r2SCAN+rVV10 predicts that the (001) surface of RbAgSe4 (P212121) has a specific surface energy of 0.2 J m⁻².
DFT-r2SCAN gives the (010) surface of monoclinic O₁₂P₂SScTa (Cc) a specific surface energy of 1.1 J m⁻².